| compound | symmetry | system | method | remark | magnetic moment [μB/atom] | experiment |
|---|---|---|---|---|---|---|
| MnCu2In | Fm-3m | - | r²SCAN | - | 0.99 | saturation moment per atom = 1 μB |
| trigonal VSnSe$_{4}$ (vanadium tin selenide) | #156 | - | PBE+D3(BJ) | - | 0.18 | - |
| rhombohedral ordered Ge$_{0.5}$Sn$_{0.5}$MoTe$_{3}$ | #146 | - | r²SCAN | - | 0.44 | - |
| tetragonal Sr$_{2}$NiTeO$_{6}$ | #87 | +0.5% [001] uniaxial strain | GGA-PBE | not the ground state | 0.20 | - |
| cubic potassium iron trifluoride | #221 | - | GGA-PBEsol | - | 0.80 | - |
| monoclinic Ti$_{3}$VO$_{8}$ (titanium vanadium oxide) | #8 | (001) biaxial strain, ε = -2% | GGA-PBEsol | - | 0.08 | - |
| Rb4KFe3O6 | I-42d | - | PBE+U | - | 0.21 | - |
| tetragonal Mn-Fe compound MnFe | #129 | - | r²SCAN | - | 1.73 | - |